Calculated properties

Q: What does vdW-DF-cx give for a neutral N vacancy (site 3 of 5) in Ga5AlN5P (space group Cm) (36-atom cell, from the pure elements) (remark: doubtful: it includes the strain energy of another functional's geometry)?
A: The formation enthalpy is 2.49 eV.

Q: What does PBEsol give for a neutral missing Te atom (site 3 of 3) in MgZn$_2$Te$_3$ (space group Cmc2$_1$) (24-atom cell, from the pure elements)?
A: The formation enthalpy is 3.06 eV.